Simulation summary

| compound | symmetry | system | method | remark | result |
|---|---|---|---|---|---|
| AlRh₅Ti₄(110) surface | P4/mmm, no. 123 | film thickness 8.2 Å | r2SCAN | - | D(E) averaged from about 0.2 eV below to about 0.2 eV above EF 0.830 states/eV per atom |
| Al₈Ir₂V(001) surface | Immm, no. 71 | film thickness 11.1 Å | HISS+SOC | - | D(E) averaged from about 0.2 eV below to about 0.2 eV above EF 0.262 states/eV per atom |
| Sn2Se3 | R-3m | sheet, 2 layers | PBEsol+D3(BJ) | - | D(E) averaged from about 0.2 eV below to about 0.2 eV above EF 0.367 states/eV per atom |
| Co5Se8 | F-43m | (001) surface, 4.8 Å film | HSE06 | - | D(E) averaged from about 0.2 eV below to about 0.2 eV above EF 0.446 states/eV per atom |
| Ti₂CSb(112̄0) surface | R3̄m, no. 166 | film thickness 6.4 Å | rev-vdW-DF2 | - | D(E) averaged from about 0.2 eV below to about 0.2 eV above EF 0.665 states/eV per atom |
| AuNb₂(100) surface | P4/nmm, no. 129 | film thickness 8.4 Å | r2SCAN+rVV10 | - | D(E) averaged from about 0.2 eV below to about 0.2 eV above EF 0.696 states/eV per atom |
| CrCo3 | - | (0001) film, about 8 Å thick | r2SCAN | doubtful: the cells may be in different spin or electronic states, so their differences needn't come from the stated change | D(E) averaged from about 0.2 eV below to about 0.2 eV above EF 0.903 states/eV per atom; DOS spin polarization near EF -39.99 %; largest on-site spin moment 2.663 μB |
| CrNb₃(110) surface | Fm3̄m, no. 225 | film thickness 11.2 Å | HISS | - | D(E) averaged from about 0.2 eV below to about 0.2 eV above EF 0.964 states/eV per atom |
| HfTiCu | - | (110) film, about 11 Å thick | r2SCAN | - | D(E) averaged from about 0.2 eV below to about 0.2 eV above EF 0.999 states/eV per atom |
| NiRu₂Mo₃(112̄0) surface | P6̄m2, no. 187 | film thickness 8.2 Å | r2SCAN+rVV10 | - | D(E) averaged from about 0.2 eV below to about 0.2 eV above EF 1.013 states/eV per atom |
| Fe₅Si(101̄0) surface | P3̄m1, no. 164 | film thickness 13.6 Å | HSE06 | - | D(E) averaged from about 0.2 eV below to about 0.2 eV above EF 0.302 states/eV per atom; DOS spin polarization near EF -27.76 %; largest on-site spin moment 3.052 μB |
| β-MoB | - | - | HSE06 | - | D(E) averaged from about 0.2 eV below to about 0.2 eV above EF 0.355 states/eV per atom; average vF 7.053 10⁵ m/s |